First-principles data

Ge substituting for Ga in a sheet of Ga1 In1 Se1 Te1 (sublattice concentration 1/9) was studied in WC (remark: doubtful), where its work function equals 4.4 eV.
Within DFT-PBEsol, the (001) surface of CrB (Cmcm) (8.7 Å film) (remark: doubtful) is found to have a work function of 4.7 eV. In experiments on CrB (Cmcm), the work function is 3.02 eV (extrapolated to 0 K from linear high-temperature dependence).
rhombohedral C1 Hf3 N3 Zr1 (11-20) (R3m) (film thickness 4.9 Å) was studied in DFT-r2SCAN, where its work function equals 3.4 eV.
A film, in (001) orientation, of As1 Y1 (with a thickness of about 12 Å) was studied in DFT-HSE06 (remark: doubtful: this k-mesh is coarse for a metal), where its work function equals 4.0 eV.